DFT results

Compound  Symmetry  Case  Method  Result
hafnium zirconium titanium telluride HfZr$_2$TiTe$_8$  P2/m, monoclinic  -  r²SCAN+D3(BJ)  lattice parameter along the a axis 6.687 Å; lattice parameter b 7.863 Å; unit-cell edge length c 6.815 Å
sodium tin gallium fluoride NaSnGaF$_6$  P312, trigonal  neutral Va$_\text{F}$ defect, supercell size: 27 atoms  HSE06 hybrid DFT  greatest distance moved by any host atom 0.228 Å